| Crystal | Space group | Case | Method | Remark | Result |
|---|---|---|---|---|---|
| V6GaSi | #200 | Cu-for-Ga substitution, site fraction 1/4 | SCAN | doubtful: it includes the strain energy of another functional's geometry | substitution energy E_sub 1.15 eV |
| gold | - | (111)-oriented film, roughly 12 angstroms thick | GGA-PBEsol | doubtful | workfunction 5.24 eV |